First-principles data

compound & symmetry & method & remark & computed E$_{g}$ [eV] \\
\hline
CsMg$_{4}$PSb$_{2}$ & P4/mmm, tetragonal & r2SCAN+rVV10 & - & 1.1 \\
GeAsSe & Pnna & DD-r2SCANH with spin-orbit coupling & - & 2.4 \\
Nd$_{7}$Pt$_{3}$ & P6$_{3}$mc, hexagonal & r²SCAN & 4f levels left out & 0.0 \\
GeHf$_{3}$O$_{8}$ & P$\bar{4}$3m, cubic & HSE & - & 6.1 \\
As2P3Se9 & P21/c & HSE & - & 2.2 \\
Cd$_{2}$O$_{3}$Sr & Immm, orthorhombic & evGW0 & - & 1.6 \\
CdI$_{4}$Sn & R$\bar{3}$m, rhombohedral & HSE06+D3 & - & 2.1 \\
Ag3SbTe3 & R-3 & HSE & - & 0.9 \\